Simulation summary

compound; space group; case; theory; result
ordered In0.125Al0.875N; Cm; -; PBEsol; "density 3.916 g cm⁻³; average nearest-neighbour interatomic distance 1.902 Å; cell length a 10.17 Å; lattice constant b 6.328 Å; cell length c 5.478 Å; β (conventional cell) 90.14 degrees"
Zn5In; R32; -; PBE; "density 6.832 g cm⁻³; average nearest-neighbour interatomic distance 2.688 Å; cell length a 4.634 Å; cell length c 17.32 Å; mean bond length between the In site and its 6 nearest neighbours 2.747 Å"
BaHgO2; P3121; -; PBEsol; "density 7.873 g cm⁻³; average nearest-neighbour interatomic distance 2.159 Å; cell length a 6.021 Å; cell length c 7.454 Å; mean bond length between the Hg site and its 4 nearest neighbours 2.282 Å"
LiMn2S4; Fd-3m; -0.75% [110] uniaxial strain; PBE; "density 3.414 g cm⁻³; average nearest-neighbour interatomic distance 2.341 Å; shortest bond length from S to its first coordination sphere 2.338 Å; largest S–ligand distance in the first coordination shell 2.349 Å; mean transverse strain ε_trans 0.210 %"
GeNbSi3Ti; C222; -; PBEsol; "density 5.689 g cm⁻³; average nearest-neighbour interatomic distance 2.558 Å; cell length a 4.820 Å; lattice constant b 8.654 Å; cell length c 8.332 Å; mean bond length between the Nb site and its 10 nearest neighbours 2.705 Å"
ZnSnO2; P4mm; -; PBE+D3(BJ); "density 5.358 g cm⁻³; average nearest-neighbour interatomic distance 2.073 Å; cell length a 3.883 Å; mean bond length between the Zn site and its 4 nearest neighbours 2.019 Å"
Y2OSeTe; R3m; -; PBE+D3(BJ); "density 5.936 g cm⁻³; average nearest-neighbour interatomic distance 2.622 Å; cell length a 3.917 Å; cell length c 25.29 Å; average Y-site bond length (first coordination sphere) 2.684 Å"
La2ORb2Sb2; Imm2; -; PBE; "density 5.069 g cm⁻³; average nearest-neighbour interatomic distance 2.855 Å; cell length a 5.001 Å; lattice constant b 5.175 Å; cell length c 17.93 Å; average Rb-site bond length (first coordination sphere) 3.635 Å"